Calculated properties

Q: What does Boltzmann equation in r2SCAN give for trigonal MgGeTeO₆ (space group No. 163)?
A: The ratio of coherence conductivity κc to total lattice thermal conductivity κL at 300 K (BTE with the r2SCAN functional) is 3.22 %, the ratio of maximum to minimum directional lattice thermal conductivity at 300 K from the Boltzmann transport equation with the r2SCAN functional is 2.31, the lowest directional κL at 300 K (r2SCAN, phonon BTE) is 6.33 W/(m·K), the average frequency-normalised phonon broadening at 300 K at the r2SCAN level is 1.2 % and the average lattice thermal conductivity at 300 K (r2SCAN) is 11.88 W/(m·K).

Task: estimate the Boltzmann equation in r2SCAN result for monoclinic TiZnLa₂O₆ (space group No. 14).
Answer: ratio of coherence conductivity κc to total lattice thermal conductivity κL at 300 K (BTE with the r2SCAN functional) 16.10 %, ratio of maximum to minimum directional lattice thermal conductivity at 300 K from the Boltzmann transport equation with the r2SCAN functional 1.35, lowest directional κL at 300 K (r2SCAN, phonon BTE) 2.66 W/(m·K), mean relative phonon linewidth at 300 K (BTE, r2SCAN) 3.80 % and average lattice thermal conductivity at 300 K (r2SCAN) 3.16 W/(m·K)

Task: estimate the Boltzmann equation in r2SCAN result for orthorhombic Mg₂SiSe₄ (space group No. 62).
Answer: ratio of coherence conductivity κc to total lattice thermal conductivity κL at 300 K (BTE with the r2SCAN functional) 8.29 %, κL,max/κL,min (r2SCAN, 300 K) 2.02, lattice thermal conductivity along the least conductive direction at 300 K (r2SCAN) 1.96 W/(m·K), average frequency-normalised phonon broadening at 300 K at the r2SCAN level 2.1 % and average κL at 300 K (BTE, r2SCAN) 2.82 W/(m·K)

Q: What does Boltzmann equation in r2SCAN give for trigonal Cu₂BaGeSe₄ (space group No. 152)?
A: The ratio of coherence conductivity κc to total lattice thermal conductivity κL at 300 K (BTE with the r2SCAN functional) is 14.03 %, the ratio of maximum to minimum directional lattice thermal conductivity at 300 K from the Boltzmann transport equation with the r2SCAN functional is 1.03, the lowest directional κL at 300 K (r2SCAN, phonon BTE) is 1.38 W/(m·K), the mean relative phonon linewidth at 300 K (BTE, r2SCAN) is 4.32 % and the average κL at 300 K (BTE, r2SCAN) is 1.39 W/(m·K).

Q: What does Boltzmann equation in r2SCAN give for Ag2AlBSe4 (space group I-4)?
A: The ratio of coherence conductivity κc to total lattice thermal conductivity κL at 300 K (BTE with the r2SCAN functional) is 22.36 %, the ratio of maximum to minimum directional lattice thermal conductivity at 300 K from the Boltzmann transport equation with the r2SCAN functional is 1.34, the lowest directional κL at 300 K (r2SCAN, phonon BTE) is 0.59 W/(m·K), the mean relative phonon linewidth at 300 K (BTE, r2SCAN) is 4.68 % and the average κL at 300 K (BTE, r2SCAN) is 0.72 W/(m·K).

Q: What does Boltzmann equation in r2SCAN+rVV10 give for hexagonal Ba₃BO₃P (space group No. 194)?
A: The ratio of coherence conductivity κc to total lattice thermal conductivity κL at 300 K (BTE with the r2SCAN functional) is 7.26 %, the ratio of maximum to minimum directional lattice thermal conductivity at 300 K from the Boltzmann transport equation with the r2SCAN functional is 1.26, the lowest directional κL at 300 K (r2SCAN, phonon BTE) is 1.71 W/(m·K), the mean relative phonon linewidth at 300 K (BTE, r2SCAN) is 3.49 % and the average κL at 300 K (BTE, r2SCAN) is 2.00 W/(m·K).

Task: estimate the Boltzmann equation in r2SCAN result for tetragonal MgGeAs₂ (space group No. 122).
Answer: ratio of coherence conductivity κc to total lattice thermal conductivity κL at 300 K (BTE with the r2SCAN functional) 0.96 %, κL,max/κL,min (r2SCAN, 300 K) 1.12, lattice thermal conductivity along the least conductive direction at 300 K (r2SCAN) 15.27 W/(m·K), average frequency-normalised phonon broadening at 300 K at the r2SCAN level 0.6 % and average κL at 300 K (BTE, r2SCAN) 15.90 W/(m·K)

Task: estimate the Boltzmann equation in r2SCAN result for stannite CuZn2GaSe4 (space group I-42m).
Answer: ratio of coherence conductivity κc to total lattice thermal conductivity κL at 300 K (BTE with the r2SCAN functional) 2.00 %, ratio of maximum to minimum directional lattice thermal conductivity at 300 K from the Boltzmann transport equation with the r2SCAN functional 1.08, lowest directional κL at 300 K (r2SCAN, phonon BTE) 9.17 W/(m·K), mean relative phonon linewidth at 300 K (BTE, r2SCAN) 1.40 % and average lattice thermal conductivity at 300 K (r2SCAN) 9.42 W/(m·K)

Q: What does Boltzmann equation in r2SCAN+rVV10 give for chalcopyrite AlAgSe₂?
A: The ratio of coherence conductivity κc to total lattice thermal conductivity κL at 300 K (BTE with the r2SCAN functional) is 18.98 %, the ratio of maximum to minimum directional lattice thermal conductivity at 300 K from the Boltzmann transport equation with the r2SCAN functional is 1.23, the lowest directional κL at 300 K (r2SCAN, phonon BTE) is 0.62 W/(m·K), the mean relative phonon linewidth at 300 K (BTE, r2SCAN) is 4.81 %, the average κL at 300 K (BTE, r2SCAN) is 0.71 W/(m·K) and the r²SCAN+rVV10 κl,avg at T = 300 K and grain size d = 20 nm is 0.532 W/(m·K).

Q: What does Boltzmann equation in r2SCAN give for trigonal ZnMg₂O₃ (space group No. 164)?
A: The ratio of coherence conductivity κc to total lattice thermal conductivity κL at 300 K (BTE with the r2SCAN functional) is 3.97 %, the ratio of maximum to minimum directional lattice thermal conductivity at 300 K from the Boltzmann transport equation with the r2SCAN functional is 1.60, the lowest directional κL at 300 K (r2SCAN, phonon BTE) is 8.92 W/(m·K), the mean relative phonon linewidth at 300 K (BTE, r2SCAN) is 1.92 % and the average lattice thermal conductivity at 300 K (r2SCAN) is 12.5 W/(m·K).

Task: estimate the Boltzmann equation in r2SCAN+rVV10 result for rhombohedral Bi₂Te₃ (space group No. 166) (remark: relaxed again to a volume 8% larger than its try's).
Answer: ratio of coherence conductivity κc to total lattice thermal conductivity κL at 300 K (BTE with the r2SCAN functional) 5.01 %, ratio of maximum to minimum directional lattice thermal conductivity at 300 K from the Boltzmann transport equation with the r2SCAN functional 2.93, lowest directional κL at 300 K (r2SCAN, phonon BTE) 0.75 W/(m·K), mean relative phonon linewidth at 300 K (BTE, r2SCAN) 2.10 % and isotropically averaged lattice contribution to the thermal conductivity at 300 K (vdW-corrected r2SCAN) 1.72 W/(m·K)
Measurements on it find a thermal conductivity of 1.98 W/(m K) (p-type, conductivity 7.3e4 S/m).

Q: What does Boltzmann equation in r2SCAN+rVV10 give for triclinic US₂O₉ (space group No. 2)?
A: The ratio of coherence conductivity κc to total lattice thermal conductivity κL at 300 K (BTE with the r2SCAN functional) is 20.90 %, the ratio of maximum to minimum directional lattice thermal conductivity at 300 K from the Boltzmann transport equation with the r2SCAN functional is 1.65, the lowest directional κL at 300 K (r2SCAN, phonon BTE) is 1.03 W/(m·K), the mean relative phonon linewidth at 300 K (BTE, r2SCAN) is 4.75 % and the isotropically averaged lattice contribution to the thermal conductivity at 300 K (vdW-corrected r2SCAN) is 1.33 W/(m·K).